| compound | space group | system | functional | result |
|---|---|---|---|---|
| Ti4Ni2P3(010) surface | Amm2, No. 38 | thickness t = 5.4 Å | PBEsol+DMFT | largest local d moment surviving at long times in the paramagnet 0.479 μB; max. instantaneous d moment 1.692 μB; quasiparticle mass enhancement 1.367 |
| VMo2TaS8 | Imm2, No. 44 | - | PBEsol+DMFT | largest local d moment surviving at long times in the paramagnet 0.744 μB; max. instantaneous d moment 1.898 μB |
| MnPt2Ag | P4/mmm, No. 123 | Pt_Ag (q = 0) defect, calculated in a cell of 32 atoms | PBEsol+DMFT | largest local d moment surviving at long times in the paramagnet 3.948 μB; max. instantaneous d moment 4.053 μB |
| Ba4Rh2AuZn | P-6m2, No. 187 | - | PBEsol+DMFT | largest local d moment surviving at long times in the paramagnet 0.083 μB; max. instantaneous d moment 0.999 μB; quasiparticle mass enhancement 1.043 |
| TaMnPt2 | I4/mmm | - | PBEsol+DMFT | largest local d moment surviving at long times in the paramagnet 2.870 μB; max. instantaneous d moment 3.189 μB |
| D019 Co3Pt | P63/mmc, No. 194 | V_Pt (q = 0) defect, calculated in a cell of 24 atoms | PBEsol+DMFT | largest local d moment surviving at long times in the paramagnet 1.119 μB; max. instantaneous d moment 1.740 μB |
| Cu2Pd5 | C2/m, No. 12 | - | PBEsol+DMFT | largest local d moment surviving at long times in the paramagnet 0.092 μB; max. instantaneous d moment 0.672 μB; quasiparticle mass enhancement 1.135 |
| TiSn3S4Se4 | C2, No. 5 | Cu_i (q = 0) defect, calculated in a cell of 24 atoms | PBEsol+DMFT | largest local d moment surviving at long times in the paramagnet 0.215 μB; max. instantaneous d moment 1.456 μB |
| CoPt3Se6 | R-3 | - | PBEsol+DMFT | largest local d moment surviving at long times in the paramagnet 0.537 μB; max. instantaneous d moment 1.458 μB; quasiparticle mass enhancement 1.349 |
| Ba2YCu4O8 | Cmmm, No. 65 | Li_Cu defect (site 1 of 2), x_Li = 12.5% | PBEsol+DMFT | largest local d moment surviving at long times in the paramagnet 0.675 μB; max. instantaneous d moment 0.983 μB |
| Co20Al3B6 | Fm-3m, No. 225 | N_B defect, substituted fraction x = 1/6 | PBEsol+DMFT | largest local d moment surviving at long times in the paramagnet 0.592 μB; max. instantaneous d moment 1.541 μB |
| Ti3MnPd4(110) surface | P4/mmm, No. 123 | thickness t = 4.4 Å | PBEsol+DMFT | largest local d moment surviving at long times in the paramagnet 1.134 μB; max. instantaneous d moment 2.341 μB; quasiparticle mass enhancement 1.500 |